Calculated properties

cubic perovskite BaTiO3 by PBE → relative energy vs. the P4mm polymorph 11.88 meV per atom
cubic PbTiO3 (Pm-3m, cubic), relaxed from Pmmm by MACE-MPA-0+D3(BJ) (machine-learned potential) → relative energy vs. the P4mm polymorph 17.70 meV per atom